{"formula": "Pr2Rh5Sn4", "sg": "No. 69", "xc": "DFT-r2SCAN", "remark": "4f levels left out", "calculated band gap [eV]": 0.00}
{"formula": "Y8Sc23CrO48", "sg": "P2", "xc": "DFT-HSE06", "calculated band gap [eV]": 4.52}
{"formula": "Cu2ZnSnTe2S2", "sg": "No. 5", "xc": "DFT-HSE06", "calculated band gap [eV]": 0.84}
{"formula": "Cs3(SeH)Se", "sg": "No. 14", "xc": "r2SCAN+rVV10", "calculated band gap [eV]": 2.27}
{"formula": "AgCuZnSiTe4", "sg": "No. 82", "xc": "r2SCAN+rVV10", "calculated band gap [eV]": 1.10}
{"formula": "Cu2Ga2Te3S", "sg": "C2", "xc": "DD-r2SCANH with spin-orbit coupling", "calculated band gap [eV]": 1.27}
{"formula": "ordered BeSn0.5Ge0.5P2", "sg": "No. 82", "xc": "DD-RSH-CAM with spin-orbit coupling", "calculated band gap [eV]": 1.66}
{"formula": "BaAg2MnV2O8", "sg": "No. 147", "xc": "HSE06+D3", "calculated band gap [eV]": 3.46}
{"formula": "K4BaTa6Si4O26", "sg": "No. 38", "xc": "DFT-HSE06", "calculated band gap [eV]": 4.57}
{"formula": "CdI2-type zirconium diselenide", "xc": "DFT-HSE06", "calculated band gap [eV]": 0.96, "experimental value": "band gap 1.2 eV"}
{"formula": "Cu4Hg8Ga3TaS16", "sg": "No. 82", "xc": "DFT-HSE06", "calculated band gap [eV]": 0.00}
{"formula": "PbTi2O6", "sg": "No. 12", "xc": "DFT-HSE06", "calculated band gap [eV]": 2.37}
{"formula": "ordered Ba0.125Sr0.875ZrB2O6", "sg": "No. 148", "xc": "r2SCAN0", "calculated band gap [eV]": 7.72}
{"formula": "NaAg11V12F72", "sg": "C2/m", "xc": "DFT-r2SCAN", "calculated band gap [eV]": 1.09}
{"formula": "B31AsN32", "sg": "No. 44", "xc": "HSE06+D3", "calculated band gap [eV]": 1.46}
{"formula": "brookite titanium dioxide", "xc": "DD-RSH-CAM", "calculated band gap [eV]": 4.68, "experimental value": "band gap 3.2 eV (brookite, direct)"}